Simulation summary

Crystal & System & Functional & Remark & Average hydrogen Born charge along a [e] & Average Born effective charge of H along the b axis [e] & Mean cc component of the Born effective charge tensor of H [e] \\
\hline
anatase TiO2 with 4 interstitial H and 1 Ti vacancy in 16 formula units & lowest-energy configuration found, relaxed to zero stress, space group P$\bar{4}$, parent anatase axes with a ≤ b & PBEsol on r²SCAN+rVV10 geometries & not checked against measurements & 0.92 & 0.92 & 0.55 \\
Sc-substituted perovskite SrTiO$_3$ (1 Sc_Ti + 1 H_i per 8 f.u.) & most stable configuration found, fully relaxed, P1 symmetry, pseudocubic a ≤ b ≤ c & PBEsol on r²SCAN+rVV10 geometries & not checked against measurements & 0.68 & 0.94 & 0.30 \\
perovskite SrTiO3 with 1 Sc for Ti and 1 interstitial H in 4 formula units & lowest arrangement found, stress-free, space group P1, pseudocubic axes a ≤ b ≤ c & PBEsol on r²SCAN+rVV10 geometries & not checked against measurements & 1.27 & 0.29 & 0.31 \\